DFT results

Task: estimate the PBEsol on rescaled r2SCAN geometries result for an isolated 0.54 nm thick (100) slab of Cu (space group Fm-3m) (3 atomic layers, 300 K, current along [001]) (remark: not checked against measurements).
Answer: ballistic conductance per unit width 8.29 G₀/nm, ballistic conductance per unit area 1.20 ×10¹⁵ S/m², ballistic conductance per unit area normalised by its bulk value 1.08 and ratio of electrical conductivity to that of the bulk for a common constant relaxation time 1.04